DFT results

Calculations on cubic Xe (Fm-3m, #225) (started as fcc) with rVV10 yield a volume of 54.3 Å^3/atom.
With rVV10, we obtain for monoclinic Zr3TaSe8 (C2/m, #12) a volume of 25.7 Å^3/atom.
With r2SCAN, we obtain for orthorhombic Sr3CoNbO7 (Aea2, #41) a largest single-site spin moment (m_max) of 2.870 Bohr magnetons.
Calculations on PtNi3Cu3Al (R3m) with PBEsol yield a D(E) averaged from about 0.2 eV below to about 0.2 eV above E_F of 0.587 states/eV per atom.
With PET-OMAD-S (machine-learned potential), we obtain for tetragonal ZnGeTe2 (P4/mmm, #123) a volume of 24.0 Å^3/atom.
Calculations on monoclinic C16H6N4O4 (P21, #4) with r²SCAN+D3(BJ) (remark: without LO-TO splitting) yield a highest Γ-point phonon frequency of 3267 cm^-1.
Calculations on tetragonal Nb5Cr (P4/mmm, #123) with MACE-MPA-0 (machine-learned potential) yield a formation energy per atom of 0.05 eV/atom.
Calculations on trigonal Sn2Pb2SeTe3 (P3m1, #156) with rev-vdW-DF2 (remark: doubtful: the gap is so narrow that the bands may be crossed or inverted) yield a calculated electronic band gap of 0.08 eV.